reduced-density amorphous InGaZnO$_4$ (ρ = 4.75 g cm⁻³), O atom (bonded to 1 Ga and 2 Zn; 3.95 Å from the defect) at an O vacancy (charge +2; the missing O was bonded to 1 In and 2 Ga; nearest metals In at 2.0 Å, Ga at 2.7 Å, Ga at 3.0 Å, Ga at 3.2 Å and Ga at 3.7 Å)
functional: DFT (r2SCAN)
remark: such values missed their lab check; a learned potential made the glass; includes a lasting rearrangement of the glass
¹⁷O QCC (C_Q): 3.99 MHz
quadrupolar asymmetry: 0.47